Calculated properties

formula  symmetry  method  remark  largest spin moment on one atom [μB]
CdNiSnSe4  I-4, #82  HSE06 hybrid DFT  not the ground state  1.317